[Au(C10H13N2O8)(OH)]3- in aqueous media, linear, singlet, ligand bound by 1 carboxyl O, protonated at amine N; ligand, in any protonation state: ethylenediaminetetraacetate / ωB97M-V/SMD//B3LYP-D4 with no outer waters / Au–ligand Wiberg bond order (carboxyl O donor): 0.33 / Wiberg bond order of the Au–hydroxide bond: 0.44